Within r²SCAN, Ag2InBSe4 (I-4, tetragonal) is found to have a highest linear electro-optical (Pockels) coefficient of 5.79 pm/V, a largest EO figure of merit n³r of 136 pm/V and a highest n³r normalized by the relative permittivity in the field direction of 11.9 pm/V.